Simulation summary

Task: estimate the r2SCAN shifted to the HSE06 gap + SOC result for RhI3 (C2/m).
Answer: long-wavelength refractive index 2.89, ε_inf 8.36, optical constant n at 589 nm 3.92, birefringence in the long-wavelength limit 0.239, birefringence at 589 nm 0.409 and lowest photon energy with direct absorption coefficient α_dir ≥ 1 μm⁻¹ 1.84 eV

Q: What does r2SCAN+rVV10 shifted to the HSE06 gap give for C10H10BrClN2OS (P-1)?
A: The long-wavelength refractive index is 1.86, the ε_inf is 3.45, the optical constant n at 589 nm is 1.94, the birefringence in the long-wavelength limit is 0.431, the birefringence at 589 nm is 0.540 and the Abbe number (νd) is 13.

Q: What does r2SCAN+U shifted to the HSE06 gap give for LaBiMn₂O₆ (lanthanum bismuth manganese oxide) (Pmc2₁)?
A: The long-wavelength refractive index is 2.50, the ε_inf is 6.25, the optical constant n at 589 nm is 2.78, the birefringence in the long-wavelength limit is 0.121, the birefringence at 589 nm is 0.251 and the lowest photon energy with direct absorption coefficient α_dir ≥ 1 μm⁻¹ is 2.34 eV.

Task: estimate the r2SCAN shifted to the HSE06 gap result for SrSnO3 (Cmcm).
Answer: long-wavelength refractive index 1.92, ε_inf 3.70, optical constant n at 589 nm 1.96, birefringence in the long-wavelength limit 0.054, birefringence at 589 nm 0.056 and Abbe number (νd) 37